DFT results

| Formula | Symmetry | System | Functional | Result |
|---|---|---|---|---|
| tetragonal CaZnF4 | I4_1/a, No. 88 | temperature: 300 K | DFT-r2SCAN | a-axis phonon thermal conductivity κ_ph 2.4 W m-1 K-1; phonon thermal conductivity along b 2.4 W m-1 K-1; lattice thermal conductivity along the c axis 1.7 W m-1 K-1 |
| triclinic Lu2Co(SO4)2(TeO3)2 | P-1, No. 2 | temperature: 600 K | r2SCAN+U | median mean free path of heat carriers 13 nm; median group velocity of heat-carrying phonons 2.2 km s⁻¹; median τ of heat-carrying phonons 5.0 ps |
| orthorhombic NiGe | Pnma | - | DFT-r2SCAN | enthalpy of formation -0.26 eV atom⁻¹ |
| monoclinic Ga2CrMoO6 | C2/c, No. 15 | - | r2SCAN+U | gravimetric heat capacity at constant volume (298 K) 0.474 J/(g K) |